| Crystal | Space group | System | Method | Remark | Result | lab value |
|---|---|---|---|---|---|---|
| Ca5AuZn4 | P4/mmm | - | HSE06 | - | formation energy from the elements -0.29 eV per atom | - |
| TiNb<sub>2</sub>Mo<sub>3</sub> | P4/mmm, tetragonal | - | r²SCAN | - | a-axis lattice constant 3.202 Å; unit-cell parameter c 9.575 Å; crystallographic density D<sub>x</sub> 8.822 g/cm³; average nearest-neighbour interatomic distance 2.766 Å; shortest interatomic distance 2.762 Å | - |
| La<sub>2</sub>PdZn | P2<sub>1</sub>/m, monoclinic | (110)-oriented surface, t<sub>film</sub> = 10.6 Å | PBEsol | - | average DOS within approximately ±0.2 eV of the Fermi level 1.083 states/eV per atom | - |
| KMnCl<sub>3</sub> | P4/mbm, tetragonal | - | r2SCAN+rVV10 | not the ground state | total magnetic moment per atom 1.00 μB per atom | - |
| La4PdNi | P4/mcc | (101) surface, 7.1 Å film | PBEsol | - | average nearest-neighbour interatomic distance 2.811 Å; slab thickness between the outermost nuclei 5.119 Å; shortest interatomic distance 2.655 Å | - |
| CrRh2Sn | I4/mmm | - | r²SCAN | - | average DOS within approximately ±0.4 eV of the Fermi level 0.511 states/eV per atom; highest spin magnetic moment among all atomic sites 3.228 Bohr magnetons | - |
| Ag3PS4 | Pmn21 | Se substituting for Ag (site 1 of 2), 1 in 12 | LDA | doubtful: it includes the strain energy of another functional's geometry | energy of substitution 1.43 eV | - |
| Ba2PtGa | R3m | (11-20) surface, 9.0 Å film | HISS | - | average DOS within approximately ±0.2 eV of the Fermi level 0.630 states/eV per atom | - |
| Mn | Pm-3n | - | HSE06 | - | average DOS within approximately ±0.2 eV of the Fermi level 1.191 states/eV per atom | - |
| α-Fe<sub>2</sub>O<sub>3</sub> | R-3c, rhombohedral | (11-20)-oriented surface, t<sub>film</sub> = 9.4 Å | PBEsol | doubtful: the cells may be in different spin or electronic states, so their differences needn't come from the stated change | γ<sub>surf</sub> 1.37 J/m2 | Fe2O3 (haematite, R-3c): mean surface energy = 1.357 J/m² (surface free energy in vacuo) |
| CdSiAs<sub>2</sub> | P-4m2, tetragonal | boron-for-silicon substitution, sublattice concentration 1/8 | r2SCAN+D4 | - | energy of substitution 1.18 eV | - |
| Y7Rh3 | P63mc | - | PBEsol | - | average DOS within approximately ±0.4 eV of the Fermi level 1.057 states/eV per atom | - |